compound  theory  remark  result
amorphous 75HfO₂–25MgO (mol%)  r2SCAN+rVV10  a learned potential made the glass  average Hf Born effective charge Z* 4.86 e; average Mg Born effective charge Z* 2.16 e; average O Born effective charge Z* -2.39 e
a-Al₀.₇₅Si₀.₁₆Y₀.₀₉O₀.₈₀₇N₀.₅₁₆  r2SCAN+rVV10  a learned potential made the glass  average Al Born effective charge Z* 2.70 e; average N Born effective charge Z* -2.33 e; average O Born effective charge Z* -2.02 e; average Si Born effective charge Z* 3.05 e; average Y Born effective charge Z* 3.66 e
amorphous 38.5Ta₂O₅–46.2ZrO₂–15.4La₂O₃ (mol%)  r2SCAN+rVV10  a learned potential made the glass  average La Born effective charge Z* 4.37 e; average O Born effective charge Z* -2.52 e; average Ta Born effective charge Z* 5.94 e; average Zr Born effective charge Z* 5.32 e
a-Si₀.₉₁Mg₀.₀₉O₀.₂₄₄N₁.₁₁₁  r2SCAN+rVV10  a learned potential made the glass  average Mg Born effective charge Z* 2.13 e; average N Born effective charge Z* -2.39 e; average O Born effective charge Z* -2.01 e; average Si Born effective charge Z* 3.23 e
amorphous 85.1TiO₂–11.5Nb₂O₅–3.4Ta₂O₅ (mol%)  r2SCAN+rVV10  a learned potential made the glass  average Nb Born effective charge Z* 6.34 e; average O Born effective charge Z* -2.70 e; average Ta Born effective charge Z* 6.39 e; average Ti Born effective charge Z* 5.50 e
amorphous 53.6TiO₂–37.2GeO₂–9.3Al₂O₃ (mol%)  r2SCAN+rVV10  a learned potential made the glass  average Al Born effective charge Z* 3.11 e; average Ge Born effective charge Z* 3.80 e; average O Born effective charge Z* -2.15 e; average Ti Born effective charge Z* 4.68 e
amorphous 94.7SiO₂-5.3Al₂O₃ (mol%)  r2SCAN+rVV10  a learned potential made the glass  average Al Born effective charge Z* 2.59 e; average O Born effective charge Z* -1.60 e; average Si Born effective charge Z* 3.19 e
amorphous 62.2HfO₂–22Al₂O₃–15.9ZrO₂ (mol%)  r2SCAN+rVV10  a learned potential made the glass  average Al Born effective charge Z* 2.99 e; average Hf Born effective charge Z* 4.85 e; average O Born effective charge Z* -2.29 e; average Zr Born effective charge Z* 4.87 e
amorphous 75SnO₂–25Al₂O₃ (mol%)  r2SCAN+rVV10  a learned potential made the glass  average Al Born effective charge Z* 2.96 e; average O Born effective charge Z* -2.01 e; average Sn Born effective charge Z* 4.05 e
amorphous Ge23Sb18Se59  r2SCAN+rVV10  a learned potential made the glass  average Ge Born effective charge Z* 2.39 e; average Sb Born effective charge Z* 2.64 e; average Se Born effective charge Z* -1.75 e
amorphous Al72Si28 oxynitride with 40% N  r2SCAN+rVV10  a learned potential made the glass  average Al Born effective charge Z* 2.75 e; average N Born effective charge Z* -2.27 e; average O Born effective charge Z* -1.96 e; average Si Born effective charge Z* 3.11 e
a-Si₅₅H₄₅ (mass density 2.042 g cm⁻³)  r2SCAN+rVV10  a learned potential made the glass  average H Born effective charge Z* -0.57 e; average Si Born effective charge Z* 0.47 e